Simulation summary

Within r2SCAN+rVV10, a surface Al atom (bonded to 6 Al, and to Cl of the adsorbate; 0.3 Å above the adsorbate-free surface's top heavy atom) beside the adsorbed product of the step WCl5 → WCl4* + Cl* on bare Al(111) slab (coverage 0.91 per nm²) (remark: the product may have lower forms) is found to have a shortest Al–Al bond length of 2.82 Å, a longest Al–Al bond length of 2.87 Å and an Al–Cl bond length to the adsorbate of 2.18 Å.